- MgHgZn3S3Te2 (Cm): MACE-MPA-0+D3(BJ) (machine-learned potential) (remark: without LO-TO splitting) top zone-centre optical mode 332 cm⁻¹
- BaFe2C2 (I4/mmm): HSE06 (remark: without LO-TO splitting) top zone-centre optical mode 608 cm⁻¹